Calculated properties

Q: What does RPBE give for one layer of pseudomorphic Rh on Cu(111) (remark: the added element's arrangement is assumed)?
A: The electron work function is 5.22 eV.